Simulation summary

Au2GaAlO4 (P-3m1) | QSGW with the vertex | band gap by QSGW with the vertex 1.79 eV | least direct gap by QSGW with the vertex 3.37 eV